Calculations on Cd1 Cu2 O8 V2 Zn1 (C2/m) ((001) biaxial strain, ε = +4.5%) with PET-OMat-S (machine-learned potential) yield a strain energy E_s of 23.50 meV atom⁻¹ and a ⟨σ_∥⟩ (tension positive) of 6.446 GPa. Calculations on α-Zr2N2S with hybrid DFT (HSE06) (remark: doubtful: it includes the strain energy of another functional's geometry) yield a formation energy of -1.90 eV per atom.